Q: What does r²SCAN+rVV10 give for AgMg(110) bonded to LaAlO₃(10−14)?
A: The interface spacing is 1.76 Å.

Q: What does r²SCAN+rVV10 give for LaCuOS(001) [P4/nmm] with a ZrN(100) [Fm-3m] overlayer?
A: The shortest interatomic distance across the interface is 2.04 Å and the interfacial dipole energy is -1.45 eV.